Simulation summary

Compound, Symmetry, Case, Method, Remark, Result
RbAlO2 (rubidium aluminate), No. 33, "(100) surface plane, 8.5 Å thin film", r2SCAN, -, E_vac − E_CBM 0.35 eV
intermetallic Ag5CuSn2, No. 6, -, optB86b-vdW, doubtful: it includes the strain energy of another functional's geometry, formation enthalpy -0.01 eV/atom
hcp Ir, P63/mmc, "(11-20) surface, 4.1 Å film", PBE, -, surface energy γ 2.74 J/m^2
intermetallic ZrBe5, No. 155, -, PBE, -, density of electronic states g(E) within roughly 0.4 eV on either side of the Fermi level 0.315 states/eV per atom; ħω_p (directional average) 3.634 eV; in-plane Drude plasma frequency 3.700 eV; c-axis unscreened plasma energy 3.496 eV; directionally averaged resistivity–mean free path product 17.83 10⁻¹⁶ Ω m²; resistivity–mean free path product in the basal plane 16.30 10⁻¹⁶ Ω m²
Mg3ZnF8 (magnesium zinc fluoride), No. 71, -, vdW-DF-cx, doubtful, hole conductivity effective mass (directional harmonic mean) 2.145 mₑ
Mg2Zn3Cd3O8 (magnesium zinc cadmium oxide), No. 6, -, WC, -, mean atomic volume 13.5 Å³ per atom
2H-SiC, P63mc, "(10-10) surface, 5.4 Å film, hydrogen-capped", PBE+rVV10L, doubtful: it includes the strain energy of another functional's geometry, excess energy per unit surface area vs. the bulk and free H2 molecules 0.140 J/m^2
MoGeSi, I4mm, -, PBEsol, -, C33 432.7 GPa; C44 181.8 GPa